| Crystal | Space group | System | Theory | Remark | ΔE relative to the Cm ordered structure (37% unlike pairs) [meV per atom] |
|---|---|---|---|---|---|
| MgCd3ZnS3Se2 | P1 | P1 order with 47% unlike pairs | WC | doubtful: it includes the strain energy of another functional's geometry | -8.899 |